Computed values

When Sc2Ga2Al3 in C2/m is calculated with r²SCAN, the V_zz(Sc) is -2.09 ×10²¹ V/m², the EFG asymmetry (Sc) is 0.36, the absolute value of eQV_zz/h at the scandium nucleus is 11.1 MHz, the position of the highest-frequency peak in the scandium NQR spectrum is 2.35 MHz, the V_zz(Ga) is 3.91 ×10²¹ V/m² and the EFG asymmetry (Ga) is 0.13.
We ran r²SCAN on CaNi6Cu6 in Immm and found that its V_zz(Ca) is -0.21 ×10²¹ V/m², its EFG asymmetry (Ca) is 0.00, its absolute value of eQV_zz/h at the calcium nucleus is 0.208 MHz and its position of the highest-frequency peak in the calcium NQR spectrum is 0.045 MHz.
When C18H12N2NiS2 in P21/c is calculated with HSE, the theoretical band gap is 1.68 eV.
When EuIrP in P213 is calculated with r²SCAN, the mean Bader charge on europium atoms is 1.40 e, the mean Bader charge on iridium atoms is -0.95 e and the mean Bader charge on phosphorus atoms is -0.45 e.
When Ba6Sb2AsBr3 in C2/m is calculated with r²SCAN+rVV10, the number of electrons in occupied 4s states per As atom is 1.8, the normalized first moment of the occupied As 4s projected density of states about the VBM is -8.53 eV, the number of electrons in occupied 4p states per As atom is 5.0, the normalized first moment of the occupied As 4p projected density of states about the VBM is -0.59 eV, the number of electrons in occupied 4p states per Br atom is 5.8 and the normalized first moment of the occupied Br 4p projected density of states about the VBM is -4.32 eV.
We ran r²SCAN on Sc3BBi in Cmmm and found that its theoretical band gap is 0.00 eV.
When AuCr4S8 in F-43m is calculated with r²SCAN, the 400–700 nm absorption cross section per volume of a sphere in water in the small-particle limit is 10 μm²/μm³ and the 700–1350 nm absorption cross section per volume of a sphere in water in the small-particle limit is 13 μm²/μm³.
When ScCo2RhB in P4/mmm is calculated with r²SCAN, the logarithmic derivative of the magnetic moment with respect to volume is 2.69 and the B is 172 GPa.
When Ra2BrCl3 in P-4m2 is calculated with r²SCAN+rVV10, the cell volume per atom is 36.2 Å³/atom.
We ran r²SCAN+rVV10 on MnVS4 in P2/m and found that its average volume of manganese atoms by Bader partitioning is 8.9 Å3, its average volume of vanadium atoms by Bader partitioning is 8.8 Å3 and its average volume of sulfur atoms by Bader partitioning is 22.5 Å3.
We ran r²SCAN + SOC on CdGe2Br6 in C2/m and found that its r²SCAN energy gap with spin-orbit interaction is 2.72 eV.
We ran r²SCAN+rVV10 on SrMnGe2S6 in C2/c and found that its distance between the nearest germanium and sulfur atoms is 2.19 Å, its distance between the nearest manganese and sulfur atoms is 2.35 Å and its distance between the nearest strontium and sulfur atoms is 2.90 Å.
When TiRhIn in P4/mmm is calculated with r²SCAN, the bulk modulus K is 140 GPa.
We ran r²SCAN+rVV10 on FrNa2NbSe4 in I-42m and found that its mean Bader charge on francium atoms is 0.79 e, its mean Bader charge on sodium atoms is 0.86 e, its mean Bader charge on niobium atoms is 1.76 e and its mean Bader charge on selenium atoms is -1.07 e.
When Ce3PS2 in Immm is calculated with r²SCAN, the total magnetic moment per atom is 0.00 Bohr magnetons per atom.
When CdMn2Br6 in P-31m is calculated with r²SCAN+U+rVV10, the electron effective mass m* is 0.45 m₀.